First-principles data

PET-OMat-S+D3(BJ) (machine-learned potential) predicts that Bi4Sb2S3 [P-3m1] (+1.5% equibiaxial strain in (0001)) has a ΔE vs. the undeformed cell of 2.482 meV per atom and a ⟨σ∥⟩ (tension positive) of 1.020 GPa.
PET-OMAD-S (machine-learned potential) gives ZnAlAsSe [R3m] (-0.5% equibiaxial strain in (0001)) a ΔE vs. the undeformed cell of 0.501 meV per atom and a ⟨σ∥⟩ (tension positive) of -0.708 GPa.
PBEsol predicts that SrSnO3 [Imma] (+4.5% shear strain between [001] and [100]) has a ΔE vs. the undeformed cell of 4.495 meV per atom and a shear component of the stress tensor of 2.497 GPa.
PET-MAD-S 1.6 (machine-learned potential) gives SrBi2O6 [P-31m] (+4.5% biaxial strain in the (10-10) plane) a ΔE vs. the undeformed cell of 24.20 meV per atom and a ⟨σ∥⟩ (tension positive) of 4.905 GPa.
PBEsol+D3(BJ) gives BaZnO2 [Cmcm] (-1% equibiaxial strain in (010)) a ΔE vs. the undeformed cell of 1.976 meV per atom and a ⟨σ∥⟩ (tension positive) of -1.955 GPa.
r2SCAN gives rhombohedral Al4C3 [R-3m] (ε_biax = +1.5% in the (11-20) plane, all other strains zero) a ΔE vs. the undeformed cell of 6.544 meV per atom and a ⟨σ∥⟩ (tension positive) of 5.991 GPa.
rVV10 predicts that HfTeSe [C2/m] (+1.5% biaxial strain in the (100) plane, other dimensions held) has a ΔE vs. the undeformed cell of 4.028 meV per atom and a ⟨σ∥⟩ (tension positive) of 1.499 GPa.
Hartree-Fock predicts that NaSbSe2 [R-3m] (+0.75% equibiaxial strain in (11-20)) has a ΔE vs. the undeformed cell of 0.752 meV per atom and a ⟨σ∥⟩ (tension positive) of 0.578 GPa.
PBEsol predicts that ordered Mg0.5Zn0.5O [P-6m2] (uniaxially strained by +2.4% along [1-100]) has a ΔE vs. the undeformed cell of 1.867 meV per atom and a longitudinal stress in uniaxial tension (+) or compression (−) of 2.393 GPa.
PBEsol predicts that KBiO2 [C2/c] (+3% equibiaxial strain in (010)) has a ΔE vs. the undeformed cell of 9.908 meV per atom and a ⟨σ∥⟩ (tension positive) of 2.752 GPa.
WC predicts that rutile SnO2 [P42/mnm] (+0.75% equibiaxial strain in (100)) has a ΔE vs. the undeformed cell of 1.105 meV per atom and a ⟨σ∥⟩ (tension positive) of 1.956 GPa.
SCAN+rVV10 gives CsAuF6 [R-3m] (+1% biaxial strain in the (0001) plane) a ΔE vs. the undeformed cell of -0.017 meV per atom and a ⟨σ∥⟩ (tension positive) of 0.537 GPa.
rigid-ion Morse (force field) predicts that post-perovskite MgGeO3 [Cmcm] (+2% biaxial strain in the (010) plane, other dimensions held) has a ΔE vs. the undeformed cell of 12.07 meV per atom and a ⟨σ∥⟩ (tension positive) of 9.796 GPa.
HSE06 gives TaW3Mo4 [Pmmm] (-1.5% biaxial strain in the (100) plane) (remark: doubtful) a ΔE vs. the undeformed cell of 13.49 meV per atom.
r2SCAN gives ZnAl4As4S [R3m] (+1.6% biaxial strain in the (0001) plane) a ΔE vs. the undeformed cell of 5.767 meV per atom and a ⟨σ∥⟩ (tension positive) of 2.530 GPa.
r2SCAN+SOC predicts that ordered Cs1.5Rb0.5AuP [Pm] (+3% equibiaxial strain in (001)) has a ΔE vs. the undeformed cell of 2.673 meV per atom and a ⟨σ∥⟩ (tension positive) of 0.380 GPa.